Q: What does r2SCAN+rVV10 give for a (130)-oriented Ge2Te2S surface [Cmc21, #36]?
A: The surface energy is 0.31 J/m2.

Task: estimate the r2SCAN meta-GGA result for Bi3Nd5 [P63/mcm, #193].
Answer: volume 32.1 Å³/atom

Q: What does r2SCAN meta-GGA give for a (111)-oriented Sc2SbS surface [Pnma, #62]?
A: The surface energy is 0.93 J/m2.

Q: What does r2SCAN meta-GGA give for the (015) surface of TcFe4 [Fmmm]?
A: The work function is 3.95 eV.

Q: What does HSE06 hybrid DFT give for ZrK2Ge2O7 [C2/c, #15]?
A: The theoretical band gap is 5.94 eV.

Q: What does r2SCAN meta-GGA give for Ni3PrGe2 [C2/m, #12]?
A: The volume is 15.6 Å³/atom.

Task: estimate the r2SCAN meta-GGA result for Cu3Ni [Cmmm, #65].
Answer: density 9.24 g/cm³, energy above competing phases 61 meV/atom, cohesive energy 4.02 eV/atom and states at Fermi level 0.45 per eV per atom

Task: estimate the r2SCAN meta-GGA result for a (131)-oriented Hf2S3 surface [C2/m, #12].
Answer: surface energy 0.60 J/m2

Task: estimate the r2SCAN meta-GGA result for LaYO2(O2) [C2/m].
Answer: density 5.43 g/cm³ and cohesive energy 6.34 eV/atom

Task: estimate the r2SCAN+rVV10 result for Cu2SiTeS2 [Imm2].
Answer: mean surface energy of the equilibrium shape 0.552 J/m²

Task: estimate the r2SCAN meta-GGA result for Cu3Rh2 [R-3m, #166].
Answer: energy of formation 0.04 eV/atom

Q: What does PET-MAD give for a (100)-oriented V3Ti3Ge5 surface [C2/m, #12]?
A: The adsorption energy of whole H2O by a learned potential, which relaxed the structures is -1.20 eV.

Q: What does r2SCAN meta-GGA give for a (013)-oriented IrNiZr surface [Imma, #74] (NM calculation)?
A: The work function is 4.27 eV.

Q: What does an estimate of Ce³⁺'s light (r2SCAN+U ΔSCF and a learned potential's force constants, scaled to measurement) give for ordered Ba0.5Ca0.5MgPF [P4/nmm, #129]?
A: The estimated energy of Ce³⁺'s 5d-4f emission is 2.38 eV.

Q: What does r2SCAN meta-GGA give for AlGd3 [Pm-3m, #221]?
A: The energy of formation is -0.22 eV/atom.

Q: What does the study of a defect (r2SCAN, against HSE06's band edges) give for Li_i in ordered AgGaSe1.5S0.5 [C2, #5]?
A: The defect's formation energy in mid-gap, under the growth that favours it is 0.96 eV and the interstitial's formation energy in mid-gap, from its element is -1.28 eV.

Task: estimate the HSE06 hybrid DFT result for tetragonal ZrO2.
Answer: theoretical least direct gap 5.84 eV, density 6.11 g/cm³ and energy above competing phases 33 meV/atom
As measured, it has a density of 6.1 g/cm³ (tetragonal, theoretical density). As measured, ZrO2 (tetragonal, P42/nmc) has a smallest direct gap of 5.87 eV (film, nanostructure, 5 nm layers in Al2O3 nanolaminate, Al2O3 absorption subtracted, optical transmission and reflection).

Q: What does r2SCAN meta-GGA give for ordered Zr0.0625Ti0.9375N [Im-3m, #229]?
A: The energy of formation is -1.93 eV/atom.

Task: estimate the r2SCAN meta-GGA result for anglesite (PbSO4) [Pnma].
Answer: density 6.30 g/cm³, energy above competing phases -112 meV/atom and cohesive energy 4.44 eV/atom
When PbSO4 (Pnma) is measured, the density is 6.35 g/cm³ (anglesite, single crystal, specific gravity, natural gem crystal) and the cohesive energy is 2390.4 kJ/mol (298.15 K, atomisation enthalpy at 298 K).

Q: What does the study of adsorption in HSE06+D4 (starting from r2SCAN+rVV10's structures) give for a (110)-oriented chalcopyrite SnMgAs2 surface [I-42d, #122]?
A: The adsorption energy of H by HSE06+D4 is -0.11 eV.

Task: estimate the r2SCAN meta-GGA result for a (001)-oriented Ga8Cd3Ca3 surface [Immm, #71].
Answer: surface energy 0.73 J/m2

Q: What does r2SCAN+U give for FeCr(PO4)2 [P21/m]?
A: The shear modulus is 61 GPa and the Young's modulus is 145 GPa.

Q: What does r2SCAN meta-GGA give for Ta2MoN2 [I4/mmm]?
A: The bulk modulus is 332 GPa.

Q: What does r2SCAN meta-GGA give for Ni6Fe5Si [Pmmm, #47]?
A: The largest atomic moment is 2.98 μB, the magnetisation is 1.52 T, the size of the spin polarisation at Fermi level is 53 % and the lead of parallel spins over the best other order is 13 meV per magnetic atom.